Simulation summary

| Crystal | Space group | Method | Formation energy [eV per atom] |
|---|---|---|---|
| tetragonal Hg₃ZnS₄ | I-42m | r2SCAN+rVV10 | -0.39 |
| MnNi2As | Fm-3m | r2SCAN meta-GGA | -0.18 |
| orthorhombic Hf₃AlC | Cmcm | r2SCAN+rVV10 | -0.70 |
| langasite-type Sr₃Al₃NbSi₂O₁₄ | - | r2SCAN0 | -3.34 |
| hexagonal Ho₃N₂Se | P6₃/mmc | r2SCAN meta-GGA | -2.01 |
| Hf2InN | P63/mmc | r2SCAN meta-GGA | -1.14 |
| orthorhombic Ca₂AuN | Cmcm | r2SCAN meta-GGA | -0.92 |
| V2Si | Pnma | DFT (PBEsol) | -0.54 |